Simulation summary

- lithium gold oxide (LiAuO) [Fddd], under uniaxial strain of -2.25% in the [100] direction, other dimensions fixed: MACE-MPA-0 (machine-learned potential) elastic strain energy 3.297 meV atom⁻¹, σ_uniaxial (tensile > 0) -3.638 GPa
- LiSnNO [Pca2₁]: MACE-MPA-0 (machine-learned potential) lowest zone-centre optic mode frequency (negative when imaginary) 94.99 cm⁻¹